DFT results

Formula	Symmetry	Method	Result	measured
wurtzite CdTe	P63mc	DFT-PBEsol	Hill shear modulus 13.81 GPa; isotropic Young's modulus in the Voigt–Reuss–Hill (VRH) scheme 37.33 GPa; elastic stiffness coefficient c11 61.13 GPa; elastic stiffness coefficient c12 35.11 GPa; elastic stiffness coefficient c13 28.18 GPa	CdTe (F-43m): shear modulus 14.2 GPa; CdTe (zincblende, F-43m): Young's modulus 37 GPa
Al3As2Sb	Pm	MACE-MPA-0+D3(BJ) (machine-learned potential)	Hill shear modulus 30.44 GPa; isotropic Young's modulus in the Voigt–Reuss–Hill (VRH) scheme 80.65 GPa; Poisson's ratio ν_H in the Hill approximation 0.325; empirical Vickers hardness estimate 4.596 GPa; longitudinal sound speed in the polycrystalline material 5.423 km s⁻¹; v_t (polycrystal) 2.762 km s⁻¹	-